Calculated properties

Within DFT-r2SCAN, a substitutional chlorine impurity (Cl_O) in an amorphous oxide of In and Ga in the atomic ratio 1:5 (O site, host d(O–Ga) = 1.89, 1.93, 2.06, 2.28 Å, E_F = E_CBM, μ = ½E(Cl2) and ½E(O2)) (remark: a learned potential made the glass; not checked against measurements; one site in one model; includes a lasting rearrangement of the glass; a lower form of another sort isn't counted) is found to have a defect formation energy E^f[X^q] for q = +1 of 1.79 eV.

polar orthorhombic (Pca21) ZrO2 with Al on 6.25% of the cation sites and W on 3.12% of the cation sites (zero external stress, one Zr29Al2WO64 SQS supercell, one domain, index 1 for the long axis and 3 for the polar axis, pointing along P relative to fluorite) was studied in DFT-HSE06 (remark: not checked against measurements), where its C44 equals 76 GPa, its C55 equals 37 GPa and its C66 equals 88 GPa.

The reaction [C5H7O2]* + Ru(tmm)(CO)3 → [C5H7O2]Ru(tmm)(CO)2* + CO (Ru(tmm)(CO)3 = tricarbonyl(trimethylenemethane)ruthenium) at a full inhibitor layer of acetylacetone (enol) (bound by Hacac + OH* → C5H7O2* + H2O; 2.0 per nm²), less one molecule per cell, on a-TiO2 with a surface OH coverage of 4.1 per nm² (1.46 nm² supercell) was studied in optB88-vdW//r²SCAN+rVV10 (remark: not checked against measurements; an unconfirmed saddle; one patch of a glass that a learned potential made), where its ΔE‡ relative to the separated reactants equals 1.04 eV and its transition-state energy relative to the adsorbed state equals 2.01 eV.

Within DFT-r2SCAN, an O atom (bonded to 2 Ga; to 1 In, 1 Ga and 1 Zn without the defect; 2.74 Å from the defect) at an O vacancy (charge +2; the missing O was bonded to 1 In and 2 Ga; nearest metals In at 2.1 Å, Ga at 2.6 Å, Ga at 2.7 Å, Ga at 2.8 Å and Zn at 3.0 Å) in am-InGaZnO4 (remark: not checked against measurements; a learned potential made the glass; includes a lasting rearrangement of the glass; without the cell's charged background, about 0.2 eV higher per unit of positive charge; with the core hole its sign may differ) is found to have an initial-state oxygen 1s core-electron binding energy minus its mean value in the film without defects of -0.43 eV and an initial-state O 1s core-level shift (CLS) from the same atom's binding energy in the pristine structure of -0.28 eV.